DFT results

sinoite (disilicon dinitride oxide), under biaxial strain of +4.5% in the (001) plane, other dimensions fixed
functional: HSE06+BSE
RI at 589 nm (incl. excitons): 1.942
expt.: unstrained Si2N2O (sinoite, Cmc21): refractive index 1.74 (at 589 nm, least principal value)